compound; symmetry; system; observed; functional; remark; result
KHTe2O6F2; P1; -; -; HSE; -; "theoretical Eg^dir 3.32 eV; theoretical band gap including spin-orbit coupling 3.33 eV"
GeSi4Br2; No. 164; (01-12) surface plane; -; r²SCAN+D4; -; surface energy 0.80 J m-2
CsPdGa4Ge2; P4/mmm; -; -; r²SCAN+rVV10; -; atomic volume 20.9 Å³ per atom
orthorhombic SiS2; Ibam; -; -; HSE06+D3; -; total magnetic moment per atom 0.00 μB per atom
CaIn2As2; No. 194; (10-10) surface plane; -; r²SCAN+rVV10; -; surface energy 0.80 J m-2
Al2Te2Se; No. 36; carriers: electrons; -; HSE06 with spin-orbit coupling where it matters, at 300 K; -; m*_DOS,e (HSE06) 0.74 mₑ
Ba3ZnOs2O9; No. 164; -; -; r²SCAN; -; enthalpy of formation -2.14 eV atom⁻¹
Rh6ZnAl5; No. 71; -; -; r²SCAN; -; atomic volume 13.2 Å³ per atom
WFe6Ga2; P-31m; -; -; r²SCAN; -; total magnetic moment per atom 1.53 μB per atom
cubic perovskite SrMnO3; -; (211) surface plane; -; r²SCAN; -; surface energy 1.35 J m-2
Ti4C3Sb2; No. 194; -; -; r²SCAN+rVV10; -; atomic volume 15.0 Å³ per atom
Zn2PBr; No. 33; -; -; HSE; -; theoretical electronic band gap 2.80 eV
Al8As6S3; No. 36; (150) surface plane; -; r²SCAN+rVV10; -; surface energy 0.81 J m-2
Ti5W7O20(PO4)8; No. 2; -; -; r²SCAN+U; -; atomic volume 13.6 Å³ per atom
CaCdBe(SO4)F4; No. 51; (211) surface plane; -; r²SCAN; -; surface energy 0.51 J m-2
ordered Mg0.75Cd0.25BeH4; No. 81; -; -; r²SCAN; -; total magnetic moment per atom 0.00 μB per atom
CrIr3; No. 194; -; -; r²SCAN; -; "shear modulus μ 200 GPa; elastic modulus 496 GPa"
ordered Hf0.5Ti0.5F3; No. 225; (100) surface plane, slab: large; -; the study of adsorption in HSE06+D4 (starting from r²SCAN's structures); -; energy change on hydrogen adsorption using the HSE06 hybrid functional with Grimme's D4 dispersion 0.22 eV
GaReO5; No. 82; -; -; r²SCAN; -; "shear modulus μ 28 GPa; elastic modulus 63 GPa"
Ti3Ir2O10; No. 51; -; -; r²SCAN; -; enthalpy of formation -2.35 eV atom⁻¹
HfGe8Si3Se24; No. 1; (010) surface plane; -; r²SCAN+rVV10; -; surface energy 0.55 J m-2
Na2Sc6S9; No. 162; -; -; r²SCAN; -; "shear modulus μ 36 GPa; elastic modulus 89 GPa"
CaBiMgO2(AsO4); Pnma; -; -; r²SCAN; -; atomic volume 14.2 Å³ per atom
BaCd2O3; No. 71; -; -; r²SCAN; -; "shear modulus μ 41 GPa; elastic modulus 108 GPa"
Rb9Cu9W2S13; No. 4; -; -; r²SCAN; -; atomic volume 30.6 Å³ per atom
BaCoN; No. 62; -; -; r²SCAN; -; "shear modulus μ 25 GPa; elastic modulus 65 GPa"
ZnTi2O4; R3m; -; -; r²SCAN; -; theoretical electronic band gap 0.00 eV
Hg3Al2Sn6I16Cl8; P-1; -; -; HSE06+D3; -; "theoretical Eg^dir 2.54 eV; theoretical band gap including spin-orbit coupling 2.45 eV; calculated density 4.85 g cm⁻³; energy above the lowest-energy combination of other phases 53 meV per atom"
Cs4ZnSe3; No. 11; V_Zn (q = 0) center, Zn-rich chemical potentials; -; r²SCAN+rVV10; -; ΔEf 2.30 eV
NaSr5Zn6O12; P21; -; -; r²SCAN; the magnetic order is undecided; total magnetic moment per atom 0.04 μB per atom
kotulskite (PdTe); P63/mmc; -; density 9.18 g/cm³ (kotulskite, nickeline type), cohesive energy 626 kJ/mol (heats of formation); r²SCAN; -; "calculated density 8.94 g cm⁻³; energy above the lowest-energy combination of other phases 23 meV per atom; E_coh per atom 3.54 eV atom⁻¹; Fermi-level density of states 0.53 per eV per atom"
Sc4Ir3Hg2; No. 139; (110) surface plane; -; r²SCAN; -; r2SCAN molecular adsorption energy of H2 -0.17 eV